| crystal | symmetry | system | theory | remark | result |
|---|---|---|---|---|---|
| trigonal SrAgCu2Sb2 | P-3m1 | (10-10) slab, 15.2 Å slab | SOGGA | - | density of electronic states g(E) within roughly 0.2 eV on either side of the Fermi level 0.443 states/eV per atom |
| TiIrPt | P63/mmc | - | DFT (PBEsol) | - | density of electronic states g(E) within roughly 0.2 eV on either side of the Fermi level 0.611 states/eV per atom; arithmetic mean of the Voigt and Reuss shear moduli 102.4 GPa; polycrystalline Young's modulus (Hill) 272.3 GPa; stiffness matrix element C11 438.1 GPa; stiffness matrix element C12 238.9 GPa; stiffness matrix element C13 135.1 GPa |
| hexagonal ThCd2 | P6/mmm | (10-11) slab, 10.6 Å slab | hybrid DFT (HSE06) | doubtful | density of electronic states g(E) within roughly 0.2 eV on either side of the Fermi level 0.550 states/eV per atom |
| hexagonal Co | P6/mmm | (0001) slab, 4.0 Å slab | DFT (r2SCAN) | - | density of electronic states g(E) within roughly 0.2 eV on either side of the Fermi level 1.400 states/eV per atom; spin polarization near the Fermi level -76.87 %; maximum local spin moment 2.060 μB; orbital contribution to the magnetic moment of the most magnetic element 0.084 μB |
| Ag2Sn | - | (100)-oriented film, t ≈ 7 Å, outermost Sn atoms replaced with Zr | DFT-LDA | doubtful | density of electronic states g(E) within roughly 0.2 eV on either side of the Fermi level 0.800 states/eV per atom |
| tetragonal Y2RuNi | P4/mmm | (110) slab, 4.7 Å slab | DFT (r2SCAN) | doubtful | density of electronic states g(E) within roughly 0.2 eV on either side of the Fermi level 0.712 states/eV per atom |
| rhombohedral Sn2Te3 | R-3m | ultrathin sheet, 3-layer-thick film | DFT-LDA | doubtful | density of electronic states g(E) within roughly 0.2 eV on either side of the Fermi level 0.528 states/eV per atom |
| CaPtAl | - | (10-10) film, about 12 Å thick (on the ordered crystal's own axes), with Mg for the outermost Ca | DFT (r2SCAN) | doubtful | density of electronic states g(E) within roughly 0.2 eV on either side of the Fermi level 0.402 states/eV per atom |